Simulation summary

Zr2InAl (P4/mmm) / PET-OMAD-S (machine-learned potential) (remark: without LO-TO splitting) / highest optical phonon frequency at Γ 320 cm^-1
Na2CaGeCl6 (R3) / WC / calculated VBM–CBM gap 3.97 eV
Hg3SSe2 (P3m1) / PET-OMat-S (machine-learned potential) / lowest zone-center optical phonon frequency (negative if imaginary) 17.14 cm^-1
NaGaGeO4 (I-4) / PET-OMAD-S (machine-learned potential) / lowest zone-center optical phonon frequency (negative if imaginary) 117.0 cm^-1
CaNi2Si (Pmmn), on the lattice of BaNi2Si / DFT (r2SCAN) / lowest zone-center optical phonon frequency (negative if imaginary) 64.18 cm^-1
Na2CuAsS4 (I-42m) / DFT (r2SCAN) / lowest zone-center optical phonon frequency (negative if imaginary) 74.93 cm^-1
GaB3As3Sb (Cm) / rSCAN / electronic density of states near the Fermi level (within about 0.2 eV) 0.081 states/eV per atom
MgAl2Se4 (I-42m) / PET-OMat-S (machine-learned potential) / G_VRH 19.19 GPa / Young's modulus (Voigt–Reuss–Hill average) 48.87 GPa / elastic modulus C11 56.55 GPa / elastic modulus C12 40.08 GPa / elastic modulus C13 21.90 GPa / elastic modulus C33 48.98 GPa
NiZrO3 (R-3) / PET-OMat-S (machine-learned potential) / elastic modulus C44 94.08 GPa / maximum phonon frequency at Γ (simulation cell) 639.0 cm^-1 / isotropic Poisson ratio (VRH) 0.269 / polycrystalline longitudinal sound velocity 6.895 km/s / transverse acoustic velocity vT in polycrystalline form 3.878 km/s / Debye temperature ΘD from the average sound velocity 566.3 K
V4WC4 (I4/m) / hybrid DFT (HSE06) / electronic density of states near the Fermi level (within about 0.2 eV) 0.353 states/eV per atom
Rb2Zn2OSe2 (C2/m) / DFT (PBEsol) / calculated VBM–CBM gap 1.88 eV
Ni3In (P63/mmc), +4.5% biaxial strain in the (11-20) plane / WC / magnetic moment 0.13 μB per atom